First-principles data

Formula	Symmetry	Functional	Remark	Energy of mixing from Sn2CdS3 and Sn2CdTe3 in the I4/mmm structure [meV/atom]
Cd2Sn4Te5S	Cmmm, No. 65	optB86b-vdW	doubtful: it includes the strain energy of another functional's geometry	26.81